HSE06 predicts that AuInSc2Se4 (space group P2/m) (remark: doubtful: it includes the strain energy of another functional's geometry) has a ΔHf of -1.14 eV per atom.